Au1 Pt1 (space group P-6m2), +0.5% [0001] uniaxial strain
functional: r2SCAN
average DOS within approximately ±0.2 eV of the Fermi level: 0.462 states/eV per atom
⟨v<sub>F</sub>⟩: 8.035 10⁵ m/s
E(ε) − E(0): 0.287 meV per atom
applied uniaxial stress (σ > 0 for tension): 0.847 GPa

Mo1 W4 (space group C2/m)
functional: PBE
average DOS within approximately ±0.2 eV of the Fermi level: 0.489 states/eV per atom

Ga3 Pb2 S2 (space group R-3m)
functional: PBEsol
average DOS within approximately ±0.2 eV of the Fermi level: 0.558 states/eV per atom

Au1 In2 Sn2 (space group I4/mmm)
functional: rSCAN
average DOS within approximately ±0.2 eV of the Fermi level: 0.400 states/eV per atom

Sc2In (space group P63/mmc)
functional: r2SCAN
average DOS within approximately ±0.2 eV of the Fermi level: 1.344 states/eV per atom

Y2CuO4 (space group I4/mmm), at 8 GPa
functional: PBEsol
remark: doubtful
average DOS within approximately ±0.2 eV of the Fermi level: 0.094 states/eV per atom

Ge1 In1 Pd2 (space group C222), at p = 10 GPa
functional: PBEsol+SOC
average DOS within approximately ±0.2 eV of the Fermi level: 0.465 states/eV per atom
⟨v<sub>F</sub>⟩: 5.944 10⁵ m/s

Cd1 Ni1 Sn8 (space group C222)
functional: r2SCAN
average DOS within approximately ±0.2 eV of the Fermi level: 0.446 states/eV per atom

Ag1 Co2 Ru1 (space group P3m1)
functional: revPBE
average DOS within approximately ±0.2 eV of the Fermi level: 0.962 states/eV per atom
⟨v<sub>F</sub>⟩: 3.071 10⁵ m/s
spin polarisation of the electronic states near the Fermi level: -9.23 %
maximum atom-resolved spin moment: 1.784 μB

AuCu3Sn4 (space group P2/m), -1.5% uniaxial strain along [100]
functional: vdW-DF-cx
remark: doubtful: the k-mesh, or the interpolation on it, may be too coarse
average DOS within approximately ±0.2 eV of the Fermi level: 0.324 states/eV per atom

hexagonal Ti<sub>3</sub>Sn
functional: TPSS
average DOS within approximately ±0.2 eV of the Fermi level: 1.038 states/eV per atom

Ba1 Nb2 O6 Pb1 (space group P4/mmm)
functional: optB88-vdW
average DOS within approximately ±0.2 eV of the Fermi level: 0.301 states/eV per atom

B2 Nb2 Ta1 (space group P4/mbm)
functional: r2SCAN
average DOS within approximately ±0.2 eV of the Fermi level: 0.252 states/eV per atom

Ba1 O6 Ru2 Sr1 (space group Imm2)
functional: PW91
average DOS within approximately ±0.2 eV of the Fermi level: 0.412 states/eV per atom
spin polarisation of the electronic states near the Fermi level: -25.71 %
maximum atom-resolved spin moment: 1.209 μB

C3 Ge1 Sn4 (space group P3m1), (11-20) plane strained biaxially by +1.5%
functional: r2SCAN
average DOS within approximately ±0.2 eV of the Fermi level: 0.260 states/eV per atom

AuCu2 (space group I4/mmm), +0.5% uniaxial strain along [110]
functional: PBEsol
average DOS within approximately ±0.2 eV of the Fermi level: 0.300 states/eV per atom
⟨v<sub>F</sub>⟩: 10.29 10⁵ m/s
E(ε) − E(0): 0.129 meV per atom
applied uniaxial stress (σ > 0 for tension): 0.566 GPa